Simulation summary

SrNi2In2 in C2/m by DFT-r2SCAN -> formation energy from the elements -0.29 eV atom⁻¹
Nb₂RhAl₃ in P6₃/mmc by PET-MAD-S 1.6 (machine-learned potential) -> formation energy from the elements -0.70 eV atom⁻¹
ordered HfS₁.₄Se₀.₆ in Cm, sheet, 1 layer by PET-OMat-S (machine-learned potential) (remark: doubtful: it includes the strain energy of another functional's geometry) -> formation energy from the elements -1.52 eV atom⁻¹
Sr2BeP2 in Cmc21 by PET-OMAD-S (machine-learned potential) -> formation energy from the elements -0.92 eV atom⁻¹
Cs₄TlCl₅ in I4 by DFT (LDA) (remark: doubtful: it includes the strain energy of another functional's geometry) -> formation energy from the elements -1.88 eV atom⁻¹
Sc₄AsS₂ in Cmcm by DFT-PBEsol -> formation energy from the elements -1.61 eV atom⁻¹
LaTeSe₂O in P4/nmm by DFT-HSE06 (remark: doubtful: it includes the strain energy of another functional's geometry) -> formation energy from the elements -1.66 eV atom⁻¹
ordered In₀.₅Al₀.₅Se in C2/c by BLYP (remark: doubtful: it includes the strain energy of another functional's geometry) -> formation energy from the elements -0.86 eV atom⁻¹
MoSn₄S₁₀ in C2/m by SevenNet-0 (machine-learned potential) (remark: doubtful: it includes the strain energy of another functional's geometry) -> formation energy from the elements -0.43 eV atom⁻¹
Y3PtGa3Sn2 in P-62m by DFT-PBEsol -> formation energy from the elements -0.79 eV atom⁻¹
Zr₃InC in C2/m by DFT-PBEsol -> formation energy from the elements -0.58 eV atom⁻¹
K₂CdGeSe₄ in I4̄2m by r2SCAN+D3(BJ)-ATM -> formation energy from the elements -0.97 eV atom⁻¹
Pb2Sb2O4ICl in Amm2 by DFT-r2SCAN -> formation energy from the elements -1.35 eV atom⁻¹
HfZrTa₂W₄C₈ in P1̄ by BEEF-vdW (remark: doubtful: it includes the strain energy of another functional's geometry) -> formation energy from the elements -0.35 eV atom⁻¹
RaN₂ in C2/c by DFT-PBEsol -> formation energy from the elements -0.54 eV atom⁻¹
Ag₃RhPt₅ in Fmm2 by DFT-PBEsol -> formation energy from the elements 0.09 eV atom⁻¹
Mo₂WPt₆Ni₃ in Cmmm by DFT-PBEsol -> formation energy from the elements -0.24 eV atom⁻¹
Zr6ZnBi2 in P-62m by DFT-r2SCAN -> formation energy from the elements -0.42 eV atom⁻¹
RaPtCl₆ in R3̄m by DFT-r2SCAN -> formation energy from the elements -1.47 eV atom⁻¹
SrBiO₂Br in P2₁/m by DFT (LDA) (remark: doubtful: it includes the strain energy of another functional's geometry) -> formation energy from the elements -2.25 eV atom⁻¹
YPtZnAl₂ in I4mm by DFT (LDA) (remark: doubtful: it includes the strain energy of another functional's geometry) -> formation energy from the elements -0.77 eV atom⁻¹
Ca₃CoMnO₆ in R3̄c by mBEEF (remark: doubtful: it includes the strain energy of another functional's geometry) -> formation energy from the elements -2.57 eV atom⁻¹
SnHgMg₂S₃Te in Imm2 by r2SCAN-L (remark: doubtful: it includes the strain energy of another functional's geometry) -> formation energy from the elements -0.75 eV atom⁻¹
ScAsS₄ in P1̄ by rev-vdW-DF2 -> formation energy from the elements -0.87 eV atom⁻¹
Ta2Nb4VN7 in P-6m2 by DFT-HSE06 -> formation energy from the elements -1.26 eV atom⁻¹
ScSi₂TaO₈ in I4̄m2 by DFT-PBEsol -> formation energy from the elements -3.06 eV atom⁻¹
GeP in R3m, sheet, 1 layer by DFT-r2SCAN (remark: doubtful: it includes the strain energy of another functional's geometry) -> formation energy from the elements -0.01 eV atom⁻¹
Hf₂ZrTi₃N₆ in Cm by DFT-r2SCAN -> formation energy from the elements -1.90 eV atom⁻¹
Nb3VN4 in P3m1 by DFT-PBEsol -> formation energy from the elements -0.89 eV atom⁻¹
TaNb₂W₃ in P4/mmm by optB88-vdW (remark: doubtful: it includes the strain energy of another functional's geometry) -> formation energy from the elements -0.05 eV atom⁻¹
Fe4Co4Si3Ge in Pm by DFT-r2SCAN -> formation energy from the elements -0.20 eV atom⁻¹
corundum-type V2O3 in R-3c by DFT-HSE06 (remark: doubtful: it includes the strain energy of another functional's geometry) -> formation energy from the elements -2.81 eV atom⁻¹; vs experiment: formation enthalpy -1218.8 kJ/mol (corundum, 298.15 K, combustion calorimetry)